Computed values

PBE gives a FeNbZn2(110) slab [P4/mmm, #123] (thickness t = 3.9 Å) (remark: doubtful: it includes the strain energy of another functional's geometry) an E_surf of 1.7 J/m^2. PBEsol gives a LiN3Na2O6(010) slab [Imm2, #44] (thickness t = 15.4 Å) an E_surf of 0.2 J/m^2. rigid-ion Morse (force field) gives an ordered Mg0.5Zn0.5O(11-20) slab [P3m1, #156] (thickness t = 6.5 Å) an E_surf of 1.3 J/m^2. r2SCAN gives the (100) surface of WP2 [Cmc21] (9.5 Å film) (remark: doubtful: it includes the strain energy of another functional's geometry) an E_surf of 2.6 J/m^2. PBEsol predicts that an Al2CuNi(110) slab [P4/mmm, #123] (thickness t = 4.1 Å) (remark: doubtful: it includes the strain energy of another functional's geometry) has an E_surf of 1.5 J/m^2. PET-OMat-S (machine-learned potential) predicts that the (110) surface of TiGeSi [F222] (8.4 Å film) has an E_surf of 1.8 J/m^2. r2SCAN gives a Ge2Si2TaTi(100) slab [C2, #5] (thickness t = 4.3 Å) an E_surf of 1.4 J/m^2. PBE gives the (11-20) surface of Ga2AlAs3 [P3m1] (6.1 Å film) an E_surf of 0.6 J/m^2.